{"compound": "β-Si₃N₄(0001), surface coverage 6.0 NH₂ nm⁻² and 6.0 NH nm⁻²", "system": "reaction Cr(CO)6 → Cr(CO)5* + CO (neutral ligand's displacement), surface cell area 1.50 nm²", "method": "r2SCAN+rVV10", "remark": "not checked against measurements", "adsorption energy of the reactant before it reacts (negative values mean binding) [eV]": -0.43, "reaction energy after desorption of the gaseous product, relative to the separated reactants [eV]": 0.31, "E(adsorbed products) − E(separated reactants), before desorption [eV]": 0.20, "product desorption energy [eV]": 0.11}
{"compound": "α-cristobalite SiO2(101) with 4.9 single silanols per nm²", "system": "reaction O-Ni(acac)* + H2 → O-NiH* + Hacac (co-reactant's ligand exchange; following O-H* + Ni(acac)2 → O-Ni(acac)* + Hacac; the grafted Ni is bonded to one O and one OH of the surface), 1.63 nm² cell", "method": "HSE06-D3(BJ)//r2SCAN+rVV10", "remark": "not checked against measurements", "adsorption energy of the reactant before it reacts (negative values mean binding) [eV]": -0.09, "reaction energy after desorption of the gaseous product, relative to the separated reactants [eV]": 1.98, "reaction energy at the most stable site found, from separated reactants to separated products [eV]": 1.85, "E(adsorbed products) − E(separated reactants), before desorption [eV]": 1.04, "product desorption energy [eV]": 0.93}
{"compound": "Ge(111), with one Br on each top Ge atom", "system": "etch step Cl2(g) → Cl (on a further Br) + Cl (on a further Ge), with the surface's Ge-Br parted, which frees BrCl (the first reaction of Cl2 near the Ge-Ge back bond of (*Ge)3GeBr), 1.25 nm² cell", "method": "r2SCAN+rVV10", "remark": "not checked against measurements", "ΔE_ads before reaction (negative if bound) [eV]": -0.18, "reaction energy from the separated reactants to the product [eV]": -0.50}